{"compound": "cubic vanadium-gallium", "space_group": "Pm-3n", "system": "constrained to the Nb3Ga lattice", "method": "mBEEF", "net magnetic moment [μB/atom]": 0.68}
{"compound": "zircon-type gadolinium arsenate", "system": "+1.12% shear deformation between [110] and [001]", "method": "PBEsol", "net magnetic moment [μB/atom]": 1.17}
{"compound": "chalcopyrite AgFeSe2", "space_group": "I-42d", "method": "r2SCAN", "net magnetic moment [μB/atom]": 0.00}
{"compound": "MnCo3Se4", "space_group": "P-43m", "method": "LDA", "net magnetic moment [μB/atom]": 0.10}
{"compound": "tetragonal FePdPt2", "space_group": "P4/mmm", "system": "[110] axis strained uniaxially by +0.75%", "method": "HSE06", "net magnetic moment [μB/atom]": 1.27}
{"compound": "tetragonal Pd2Ni", "space_group": "I4/mmm", "system": "[001] axis strained by +3%, remaining dimensions unchanged", "method": "HSE06", "net magnetic moment [μB/atom]": 0.60}
{"compound": "monoclinic Co2Fe3", "space_group": "C2/m", "system": "+2.4% (001) biaxial strain, out-of-plane dimension fixed", "method": "N12", "net magnetic moment [μB/atom]": 2.20}
{"compound": "rhombohedral manganese(II) oxide", "space_group": "R3m", "method": "HSE06", "net magnetic moment [μB/atom]": 0.00}
{"compound": "TaHf4VC3", "space_group": "P3m1", "method": "r2SCAN", "net magnetic moment [μB/atom]": 0.16}
{"compound": "tetragonal CoFe", "method": "PBEsol+SOC", "net magnetic moment [μB/atom]": 0.19, "expt.": "CoFe (phase not stated): saturation moment per atom = 2.4 μB (293 K)"}
{"compound": "tetragonal WFe2Ni", "space_group": "I4/mmm", "method": "LDA", "net magnetic moment [μB/atom]": 0.72}
{"compound": "cubic PtFe2", "space_group": "Fm-3m", "method": "PBEsol", "net magnetic moment [μB/atom]": 2.16}